Formula; System; Method; Effective coordination number of aluminum; Average bond length of Al [Å]; Effective coordination number of hafnium; Average bond length of Hf [Å]; Effective coordination number of oxygen; Average bond length of O [Å]
polar Pca2₁ HfO₂ containing Al on 6.25% of cation sites together with compensating O-site vacancies on 1.56% of O sites; clamped to the polar phase's (111) plane at +1% biaxial strain, in its own lowest orientation, one quasi-random Hf30Al2O63 cell; r²SCAN+rVV10; 5.1; 1.916; 6.5; 2.126; 3.3; 2.110